r2SCAN+rVV10 predicts that a 4-atom Mo cluster on TiN(111), with a full layer of NH in the places of the next N (unreacted with the surface) (remark: this method missed its lab check; rests on an intact structure that is metastable against reacting with the surface; an idealized termination; the flat form isn't level) has an energy of the heaped or upright form less the flat-lying form of -3.09 eV.
rev-vdW-DF2 predicts that In_4 cluster on low-cristobalite SiO₂(101) with 4.9 single silanol groups per square nanometre (unreacted with the surface) (remark: the same calculation in r2SCAN+rVV10 missed its lab check; a larger cell may hold a lower, longer shape; the flat form isn't level) has an energy of the heaped or upright form less the flat-lying form of 0.36 eV.